bare Ir(111), adsorbed product of the step CCTBA → CO* + C11H10Co2O5* (CCTBA dissociates at its Co-C bond), coverage 0.98 per nm² by r2SCAN on r2SCAN+rVV10 geometries (remark: the product may have lower forms) -> Φ_(surface+adsorbate) 5.17 eV
bare Ta(110) slab, reacted RuO4 (split into ORu (on Ta) and 3 × O (on Ta)), adsorbed at a surface density of 0.81 × 10¹⁴ per cm² by r2SCAN on r2SCAN+rVV10 geometries (remark: other products may be lower) -> Φ_(surface+adsorbate) 4.44 eV
bare Mo(110) slab, intact adsorbed MeNH2, adsorbed at a surface density of 0.89 × 10¹⁴ per cm² by r2SCAN on r2SCAN+rVV10 geometries -> Φ_(surface+adsorbate) 3.84 eV